1. orthorhombic silver zinc chloride (Ag<sub>2</sub>ZnCl<sub>4</sub>) (space group Aem2): GFN1-xTB (tight binding) volume 26.8 Å3/atom
2. Sc4CoRh5Sn4 (space group Pm): r²SCAN (remark: doubtful: the average over energy may be far from the value at the Fermi level itself, and can even change the other way) N(E) within ~0.4 eV of E<sub>F</sub> 0.431 states/eV per atom
3. monoclinic C<sub>4</sub>H<sub>12</sub>Br<sub>4</sub>CuN<sub>2</sub> (space group C2/c), pressurized to 3 GPa: r²SCAN+D4 highest spin magnetic moment among all atomic sites 0.488 μB
4. orthorhombic Pt-Cu-Zn compound Pt<sub>6</sub>Cu<sub>2</sub>Zn (space group Fmmm): LDA N(E) within ~0.2 eV of E<sub>F</sub> 0.886 states/eV per atom
5. trigonal lead cadmium tin selenide (Pb<sub>2</sub>CdSnSe<sub>4</sub>) (space group P3m1): HSE06 E<sub>form</sub> -0.44 eV atom⁻¹
6. D019 MoCo<sub>3</sub>, -1% [1-100] uniaxial strain: LDA N(E) within ~0.2 eV of E<sub>F</sub> 1.035 states/eV per atom, degree of spin polarisation around E<sub>F</sub> 0.78 %, highest spin magnetic moment among all atomic sites 0.108 μB
7. tetragonal Ti<sub>2</sub>Rh<sub>2</sub>Co<sub>2</sub>ZnAl (space group P-4m2), 33% unlike-species pairs, P-4m2 ordering: SevenNet-l3i5 (machine-learned potential) E − E(P-4m2 order, 100% unlike pairs) 85.09 meV atom⁻¹
8. orthorhombic Ni-Mo compound NiMo<sub>5</sub> (space group Cmmm): SevenNet-l3i5 (machine-learned potential) E<sub>form</sub> 0.04 eV atom⁻¹
9. monoclinic C<sub>4</sub>H<sub>9</sub>PO<sub>4</sub>Se (space group Pc), pressurized to 4 GPa: PET-OMat-S+D3(BJ) (machine-learned potential) volume 8.7 Å3/atom
10. trigonal InB<sub>2</sub>N<sub>2</sub>P (space group P3m1): LDA calculated band gap 0.00 eV
11. ZnSnO3 (space group R32): rMS-RPBEl volume 11.8 Å3/atom
12. tetragonal K<sub>2</sub>MgGeS<sub>4</sub> (space group I-42m): HSE06 calculated band gap 4.18 eV
13. tetragonal barium hafnium oxide (Ba<sub>2</sub>HfO<sub>4</sub>) (space group I4/mmm), pressurized to 15 GPa: MACE-MPA-0+D3(BJ) (machine-learned potential) second-order elastic constant C<sub>44</sub> 34.99 GPa, Poisson's ratio ν<sub>H</sub> in the Hill approximation 0.338, polycrystalline longitudinal sound velocity 5.811 km s⁻¹, isotropic aggregate V<sub>S</sub> 2.874 km s⁻¹, Debye temperature from elastic constants 387.4 K
14. TaNbIr (space group Fmmm): PBEsol Debye temperature from elastic constants 302.1 K
15. CsCl-type cobalt monosilicide (space group Pm-3m), ferromagnetic configuration: WC calculated band gap 0.00 eV
16. trigonal thallium platinum bismuth oxide (TlPtBiO<sub>6</sub>) (space group P312): MACE-MPA-0 (machine-learned potential) lowest zone-center optical phonon frequency (negative if imaginary) 60.47 cm⁻¹
17. monoclinic CaTiGeO<sub>5</sub> (space group C2/c): MS2 (remark: doubtful: it includes the strain energy of another functional's geometry) E<sub>form</sub> -2.76 eV atom⁻¹
18. Mo3PtB4 (space group Pmmm), +1.5% uniaxial strain along [100]: WC N(E) within ~0.2 eV of E<sub>F</sub> 0.486 states/eV per atom
19. monoclinic hafnium zirconium palladium germanide (Hf<sub>3</sub>ZrPd<sub>4</sub>Ge<sub>4</sub>) (space group Pm), ε<sub>biax</sub> = +0.5% in the (001) plane: PBEsol volume 16.6 Å3/atom
20. orthorhombic magnesium tin sulfide (Mg<sub>4</sub>Sn<sub>3</sub>S<sub>7</sub>) (space group Imm2): r²SCAN+D3(BJ)-ATM volume 20.7 Å3/atom
21. Hf3SSeTe4 (space group P3m1), at 8 GPa: MN15-L N(E) within ~0.2 eV of E<sub>F</sub> 0.247 states/eV per atom
22. orthorhombic strontium niobium oxide (SrNb<sub>6</sub>O<sub>16</sub>) (space group Amm2): r²SCAN+rVV10 E<sub>form</sub> -3.01 eV atom⁻¹
23. monoclinic magnesium silver manganese oxide (MgAg<sub>2</sub>MnO<sub>4</sub>) (space group P2/m): HSE06 smallest first-neighbour distance of silver 2.078 Å, distance from Ag to its farthest first-shell neighbor 2.087 Å
24. orthorhombic zirconium cobalt silicide (ZrCoSi) (space group Pnma), ε<sub>biax</sub> = -1.5% in the (100) plane: HISS calculated band gap 0.00 eV